* SiHCl3 + H2O2 → SiHCl2OOH + HCl (gas-phase protonolysis): r²SCAN-D4//ωB97X-D3(BJ) heat of reaction ΔH at 298 K -7.0 kJ/mol
* gas-phase reaction Hf(CH3O)(MeCp)2(CH3) → Hf(cyclo[C(CH2)CHCHCHCH])(MeCp)(CH3) + CH3OH: RPBE//PBE0-D3(BJ) (remark: not checked against measurements) ΔH_rxn at 298 K 187.8 kJ/mol